Formula	System	Functional	Remark	Vertical detachment energy of the anion (weakly bound fragments) [eV]
gaseous CoCp(CO)(N2)	name: carbonyl(cyclopentadienyl)(dinitrogen)cobalt	PBE0-D3(BJ)//ωB97X-D3(BJ)	not checked against measurements; another form is lower in this method	1.30